First-principles data

| compound | case | method | result |
|---|---|---|---|
| CO adsorbed on the Al(CH₃)-precovered (6.6 nm⁻²), Al/Co-terminated CoAl(110) surface | 0.91 nm² cell | rev-vdW-DF2 | minimum bond length from adsorbed-species carbon to surface cobalt 1.72 Å; C-O bond length of the adsorbed species 1.17 Å |
| Co(EtCp)2 adsorbed on Si-terminated CoSi2(111) precovered with 6.1 Co per nm² | 1.49 nm² cell | rev-vdW-DF2 | minimum bond length from adsorbed-species carbon to surface cobalt 2.16 Å; longest intra-adsorbate C-C bond length 1.53 Å; C-H bond length of the adsorbed species 1.14 Å; d_max(Co-C) within the adsorbate 2.12 Å |